First-principles data

Cu(CH3C(O)CHC(CH2)O)(acac) adsorbed on Al/Cu-terminated η2-CuAl(001) (axes b < c < a), acac: acetylacetonate
functional: r2SCAN+rVV10//rev-vdW-DF2
remark: the same calculation in rev-vdW-DF2 missed its lab check
E_form using solid Cu and CH4, H2O and H2 gases as references: 7.97 eV

clean (100) facet of TiN, ordered monolayer of the sulfonic acid C4H10O3S (R-SO3H → RSO3* + ½ H2, R = butyl)
functional: r2SCAN+rVV10 on rev-vdW-DF2 geometries
remark: this kind of calculation missed its lab check
surface density that minimises the energy per adsorbed molecule (3.2, 3.74 and 4.48 compared): 3.20 molecules/nm²

Mo3Si (Pm-3n), P interstitial (P_i), 1 bar P2 atmosphere, in the absence of compound formation
functional: RPBE on rescaled r2SCAN geometries
remark: not checked against measurements
log10 of the phosphorus solubility (atoms per host atom) at 100 °C: -63.4
log10 of the phosphorus solubility (atoms per host atom) at 400 °C: -37.0
log10 of the phosphorus solubility (atoms per host atom) at 800 °C: -24.6

single Co adatom on Ta(110) with 0.25 ML Si substituted into the top layer
functional: transition-state theory on PBEsol with r2SCAN+rVV10's prefactor
remark: not checked against measurements; the adatom is metastable, as it's lower once it enters or rearranges the surface; probably depends on the cell's size; the added element's arrangement is assumed
site-to-site jump frequency per path along the easiest direction at 25 °C: 2.5e-09 s⁻¹
site-to-site jump frequency per path along the easiest direction at 100 °C: 5.1e-05 s⁻¹
site-to-site jump frequency per path along the easiest direction at 250 °C: 4.3 s⁻¹
site-to-site jump frequency per path along the easiest direction at 400 °C: 2300 s⁻¹

WSi2 (I4/mmm), W self-interstitial (W_i)
functional: DFT-r2SCAN
remark: this method missed its lab check on diffusion in compounds; its lowest form is W on Si's site plus Si interstitial; a lower path may exist; may not be converged with the cell's size
E_a for diffusion in the a–b plane, formation energy included, stoichiometric material at 300 °C: 11.42 eV
activation enthalpy for diffusion parallel to c, ΔH_f + ΔH_m, at stoichiometry and 300 °C: 12.84 eV

gaseous GaH2(AsH3), name: (arsine)dihydridogallium
functional: binary-encounter-Bethe (BEB) theory on G0W0 levels//ωB97X-D3(BJ)
remark: not checked against measurements
electron-impact total ionization cross section (TICS) at 50 eV: 9.94 Å²
electron-impact total ionization cross section (TICS) at 70 eV: 9.97 Å²
electron-impact total ionization cross section (TICS) at 100 eV: 9.30 Å²
electron-impact total ionization cross section (TICS) at 200 eV: 7.12 Å²
electron-impact total ionization cross section (TICS) at 500 eV: 4.22 Å²
electron-impact total ionization cross section (TICS) at 1000 eV: 2.62 Å²

gaseous GaF(NH2), name: amidofluorogallium
functional: binary-encounter-Bethe (BEB) theory on G0W0 levels//ωB97X-D3(BJ)
remark: not checked against measurements
k_ion (Maxwellian electrons, k_BT = 2 eV): 1.8e-16 m³/s
k_ion (Maxwellian electrons, k_BT = 3 eV): 1.4e-15 m³/s
k_ion (Maxwellian electrons, k_BT = 5 eV): 8.7e-15 m³/s
k_ion (Maxwellian electrons, k_BT = 10 eV): 4.5e-14 m³/s

substitutional platinum on an molybdenum site in a-MoN, mean across local environments, one per site
functional: RPBE on r2SCAN geometries
remark: not checked against measurements; a learned potential made the glass
substitution energy relative to bulk Pt and bulk Mo: 2.34 eV

tetragonal (P42/nmc) Hf0.5Zr0.5O2 with Y on 6.25% of the cation sites and H on 3.12% of the anion sites, stress-free, one quasi-random Hf15Zr15Y2O62H2 cell
functional: r2SCAN+rVV10
average Born effective charge of Y: 3.93 e
average Born effective charge of Hf: 5.29 e
average Born effective charge of Zr: 5.37 e
average Born effective charge of O: -2.67 e
average Born effective charge of H: -0.96 e

4-atom manganese nucleus on the clean NiAl(110) surface, without surface reaction
functional: r2SCAN+rVV10
remark: this method missed its lab check
E_upright/heaped − E_flat: 1.03 eV

three-coordinated Ge defect (2 × Ge, 1 × O neighbors) near the interface of Ge(001) with HfO2, 0.4 Å into the Ge from interface 2, the lower (001) face of Ge against HfO2, total charge 0, reaction: Ge• + H2O → Ge-OH + H
functional: LC-ωPBE
remark: one path at one site in one model; the released atom ends up bonded, not free; may include a change elsewhere in the stack; not checked against measurements
relative energy of the final state (zero: separated neutral dangling bond and H2O gas molecule): 0.41 eV

ZnInGaO4 (R3m), B interstitial (B_i), ordered cell, defect charge +3
functional: DFT-r2SCAN
on-site IFC of B (softest axis): 14.6 eV/Å²
intermediate principal value of the onsite force-constant tensor Φ_ii of the boron atom: 43.3 eV/Å²
B self-force constant along the stiffest principal axis: 47.7 eV/Å²

gas-phase proton-transfer reaction Nb(CH3O)5 + N2H4 → Nb(NH2NH)(CH3O)4 + CH3OH
functional: PBE0-D3(BJ)//ωB97X-D3(BJ)
remark: the same calculation in ωB97M-V missed its lab check on transition metals' reaction enthalpies
enthalpy of reaction at 298 K: 24.7 kJ/mol

OH⁻ attack on the Si-Si bond of Si(NH2)3-SiH3 in water (cluster model of silicon-rich silicon nitride), 1 M etchant, 3 more waters treated explicitly, associative channel
functional: ωB97M-V/SMD//B3LYP-D4
remark: this method missed its lab check
gas-phase electronic energy term in the Gibbs free energy barrier ΔG‡ at 25 °C: -76.5 kJ/mol
continuum solvation term of the activation Gibbs energy ΔG‡ at 25 °C: 55.2 kJ/mol
zero-point correction to the Gibbs free energy barrier at 25 °C: 18.6 kJ/mol
ΔH_therm contribution to ΔG‡(25 °C): -6.1 kJ/mol
entropic barrier −TΔS‡ at 25 °C: 66.7 kJ/mol

O vacancy with added NH near the a-Al2O3/a-InGaZnO4 interface, 6.4 Å into the a-InGaZnO4 from interface 1
functional: DFT-HSE06
remark: one site in one model; shallow levels aren't counted; the passivant doesn't stay bonded at the defect; the defect moves or rebonds away from this site; includes a wider rearrangement of the stack; a more oxidized form may be more stable; its depth differs with its charge
equilibrium charge state for E_F = E_VBM of a-InGaZnO4: 6 e

O vacancy near the interface of amorphous Al2O3 on the (001) surface of bixbyite In2O3, 3.0 Å deep in the a-Al2O3 layer measured from interface 1, bonded to 3 Al
functional: DFT-HSE06
remark: one site in one model
net spin moment, q = +2: 0.00 μ_B
shortest distance between Al atoms on opposite sides of the vacancy, charge state +2: 3.04 Å